First-principles data

At the r2SCAN meta-GGA level, LiCuNpO4 (Imma) shows a Cu magnetic moment of -0.07 μB and a Np magnetic moment of 0.94 μB.